{"formula": "orthorhombic Rb₃NbO₄", "sg": "Pnma, #62", "case": "(110) surface", "xc": "DFT (r2SCAN)", "surface energy per unit area [J/m^2]": 0.38}
{"formula": "Chevrel-phase Mo₃Se₄", "case": "(31̄2̄1) surface", "xc": "DFT (r2SCAN)", "surface energy per unit area [J/m^2]": 0.40}
{"formula": "Mg3Sb2", "sg": "P-3m1", "case": "(01-11) surface", "xc": "r2SCAN+rVV10", "surface energy per unit area [J/m^2]": 0.52}
{"formula": "Sr15Cu(O2)16", "sg": "C2/m", "case": "(021) surface", "xc": "DFT (r2SCAN)", "remark": "perhaps lowered by a distortion", "surface energy per unit area [J/m^2]": 0.60}